Simulation summary

| compound | space group | system | theory | result |
|---|---|---|---|---|
| Ta5N6 | P6_3/mcm | Ge hopping between interstitial positions | r²SCAN | net Bader charge of the Ge atom in the transition state 1.14 e; Ge magnetic moment at the saddle point 0 Bohr magnetons; transition-state relaxation volume 15.3 Å^3; shortest Ge–N separation in the transition-state geometry 1.89 Å |
| Ge | - | vacancy-F pair (V_{Ge}–F_{i}), defect charge -3, lattice constants taken from experiment | r²SCAN | 2-atom average of the Ge net atomic charge (Bader) at 4.2 Å from the defect center -0.01 e; Bader charge on a single Ge atom at 4.4 Å from the defect centre -0.05 e; 2-atom average of the Ge net atomic charge (Bader) at 4.5 Å from the defect center -0.04 e |
| ZrN | Fm-3m | vacancy-mediated migration of Ge, substitutional on the N site, paired with V_N | r²SCAN | Bader charge of Ge in the lowest-energy configuration -1.68 e; magnetic moment of Ge in the lowest-energy state 0 Bohr magnetons; ground-state relaxation volume 15.2 Å^3; shortest Ge-Zr distance in the lowest-energy state 2.45 Å |
| hexagonal La2O3 | - | Ge-Ge pair (Ge_{La}–Ge_{La}), charge 0, atom: Ge with 3 O at 1.91 to 2.07 Å, part of the defect | r²SCAN | ground-state partial charge on germanium from Bader analysis 1.26 e |
| AlSc | Pm-3m | Ge replacing Sc (Ge_{Sc}) | r²SCAN | partial charge on germanium from Bader analysis -1.59 e; magnetic moment on the Ge atom 0 Bohr magnetons; relaxation volume -0.9 Å^3; closest Ge-Al contact 2.70 Å; closest Ge-Sc contact 2.98 Å |